Calculated properties

At the DFT-PBEsol level, CdZnGeS4 (I-4) shows a ΔH_f of -0.57 eV per atom. At the r2SCAN-L level, Rh3Zn2Sb (rhodium zinc antimonide) (P-3m1, trigonal) (remark: doubtful: it includes the strain energy of another functional's geometry) shows a ΔH_f of -0.41 eV per atom. At the DFT-r2SCAN level, V6InSb (vanadium indium antimonide) (Pm-3, cubic) shows a cell volume per atom of 14.9 Å³/atom. At the PET-OMat-S (machine-learned potential) level, K4Na2PAs (P-6m2) shows a C44 of 9.39 GPa, a Poisson's ratio (Hill) of 0.235, a longitudinal wave velocity of the polycrystalline aggregate of 3.806 km s⁻¹, a polycrystalline shear wave velocity of 2.240 km s⁻¹ and a Debye temperature from elastic constants of 231.8 K. At the DFT-HSE06 level, intermetallic Ag3CoAl4 (P4/mmm, tetragonal) shows a DOS near E_F (about ±0.2 eV) of 0.214 states/eV per atom, a DOS spin polarization near E_F of 4.38 % and a maximum local spin moment of 1.293 Bohr magnetons. According to DFT-PBEsol, ScAsSSe3 (P1, triclinic) has a Debye temperature from elastic constants of 207.8 K. At the DFT-r2SCAN level, intermetallic BaRhIrAl2 (I-4m2, tetragonal) shows a volumetric mass density of 7.689 g/cm3, an average distance from each atom to its closest neighbor of 2.659 angstrom, an a of 4.440 angstrom, a length of lattice vector c of 10.66 angstrom and an average Al-site bond length (4 nearest neighbors) of 2.457 angstrom. At the DFT-r2SCAN level, GaBr2I (C2/m, monoclinic) shows a theoretical minimum direct band gap of 1.896 eV. At the DFT-r2SCAN level, Ca2OSe (I-42d, tetragonal) shows a ΔH_f of -2.55 eV per atom. According to DFT-r2SCAN, hexagonal Al4SiC4 (uniaxial strain ε = +0.75% along [11-20]) (remark: without LO-TO splitting) has a highest phonon wavenumber at q = 0 (without LO–TO splitting) of 915 cm^-1. According to DFT (LDA), V2MoWO10 (vanadium molybdenum tungsten oxide) (P-4, tetragonal) (remark: not the ground state; doubtful: it includes the strain energy of another functional's geometry) has a ΔH_f of -2.41 eV per atom. According to DFT-r2SCAN, La2Rh3Ge (lanthanum rhodium germanide) (R-3m, rhombohedral) (biaxial ε_∥ = -1.5%, (0001) plane) has a DOS near E_F (about ±0.2 eV) of 0.490 states/eV per atom, an E_strain of 5.335 meV/atom and an average of the two in-plane principal stresses (tension taken as positive) of -3.047 GPa. According to DFT-PBEsol, RbBeAs (P-6m2) has an electron effective mass of 0.24 m₀. According to DFT-r2SCAN, ScTi2Si2 (scandium titanium silicide) (P4/mbm, tetragonal) has a volumetric mass density of 4.030 g/cm3, an average distance from each atom to its closest neighbor of 2.569 angstrom, an a of 6.923 angstrom, a length of lattice vector c of 3.385 angstrom and an average Ti-site bond length (6 nearest neighbors) of 2.656 angstrom. According to HSE06+D3(BJ), R-Nb2O5 (C2/m, monoclinic) has a largest normal-mode wavenumber at the simulation cell's Brillouin-zone center of 920.8 cm^-1. At the r2SCAN+SOC level, intermetallic MgZrCd (P4/nmm, tetragonal) shows a ΔH_f of -0.12 eV per atom. According to PET-MAD-S 1.6 (machine-learned potential), BaPbSe2 (barium lead selenide) (R-3m, rhombohedral) has a lowest optical phonon frequency at Γ (imaginary shown as negative) of 39.53 cm^-1. At the r2SCAN+SOC level, intermetallic MoRh (P-6m2, hexagonal) shows a DOS near E_F (about ±0.2 eV) of 0.903 states/eV per atom and a mean Fermi speed of 4.953 10⁵ m/s. According to HSEsol, NaRhSe2 (sodium rhodium selenide) (P-3m1, trigonal) has a theoretical band gap of 1.55 eV. According to DFT-PBEsol, WIrO4 (tungsten iridium oxide) (Cmmm, orthorhombic) has a DOS near E_F (about ±0.2 eV) of 0.269 states/eV per atom, a Hill shear modulus of 93.56 GPa, an isotropic Young's modulus in the Voigt–Reuss–Hill (VRH) scheme of 253.6 GPa, an orientationally averaged unscreened plasma frequency of 3.699 eV, a directionally averaged resistivity–mean free path product of 18.67 10⁻¹⁶ Ω m² and a Poisson's ratio (Hill) of 0.355. At the PET-OMAD-S (machine-learned potential) level, Mg4AgAl (I422) shows a cell volume per atom of 20.5 Å³/atom. According to DFT-PBEsol, half-Heusler NbIrGe (remark: doubtful) has a static ε_r of 30.3. At the DFT-HSE06 level, Li3SbSe3S (Cm, monoclinic) shows a cell volume per atom of 24.4 Å³/atom. At the DFT-PBEsol level, CsNdS2 (cesium neodymium sulfide) (P6_3/mmc, hexagonal) (biaxial ε_∥ = +1.5%, (0001) plane) shows a strain perpendicular to the (0001) plane of -0.999 %.